DFT results

According to DD-r2SCAN, Al on Ga's site next to a vacancy of O in InGaZnO4 [P2/m] (with its cations ordered, on the O site with 2 Ga + 2 Zn neighbours at a mean 1.99 Å, net spin 1 μB at charge +1 and 0 μB at charge 0, in a metastable form at charge +1) (remark: one charge is never the lowest (negative U); the pair isn't bound at some charges) has a transition level above valence band (+1/0) of 2.86 eV and a transition level below conduction band (+1/0) of 1.22 eV. According to DD-RSH-CAM, Cl_O in hexagonal lanthanum sesquioxide (site 1a, local environment La: 6, O: 6, mean bond length at the site 2.94 Å) (remark: r2SCAN misplaces the host's 4f levels; a less sure level; may be too shallow; the host's gap may be too wide; this method missed its lab check) has a transition level above valence band (+1/0) of 5.55 eV and a transition level below conduction band (+1/0) of 0.73 eV. At the DFT-HSE06 level, Cd_W in 2H-tungsten(IV) sulfide shows a transition level above valence band (0/-1) of 0.31 eV, a transition level below conduction band (0/-1) of 1.28 eV, a transition level above valence band (-1/-2) of 1.11 eV and a transition level below conduction band (-1/-2) of 0.48 eV. At the rev-vdW-DF2 level, free-standing 2H-MoS2 monolayer with Pt at the S site (remark: such values missed their lab check) shows a transition level above valence band (0/-1) of 1.90 eV, a transition level below conduction band (0/-1) of -0.17 eV and a transition level relative to the vacuum level (0/-1) of -4.26 eV. At the DFT-HSE06 level, Bi on Si's site in β-Si3N4 [P63/m] (net spin 1 μB at charge -2 and 0 μB at charge -3) (remark: it has rearranged away from the named sites) shows a transition level above valence band (-2/-3) of 5.10 eV and a transition level below conduction band (-2/-3) of 0.67 eV. At the rev-vdW-DF2 level, F adatom on free-standing monolayer GaSe (remark: the same atoms are lower as another defect; such values missed their lab check) shows a transition level above valence band (+1/0) of 0.46 eV, a transition level below conduction band (+1/0) of 1.41 eV and a transition level relative to the vacuum level (+1/0) of -5.56 eV. At the DD-RSH-CAM level, interstitial P in α-quartz SiO2 [P3221] (remark: a lower state may be missing; the host's gap may be too wide; this method missed its lab check) shows a transition level above valence band (+3/+2) of 3.68 eV, a transition level below conduction band (+3/+2) of 7.25 eV, a transition level above valence band (+2/+1) of 4.76 eV, a transition level below conduction band (+2/+1) of 6.16 eV, a transition level above valence band (+1/0) of 5.58 eV and a transition level below conduction band (+1/0) of 5.35 eV. At the G0W0@r2SCAN + r2SCAN relaxation energies level, Mo_i in monoclinic zirconium(IV) oxide (remark: a lower state may be missing; less sure for a partly filled d or f shell; the host's gap may be too narrow; not converged with the cell's size; not checked against measurements) shows a transition level above valence band (+1/0) of 4.10 eV.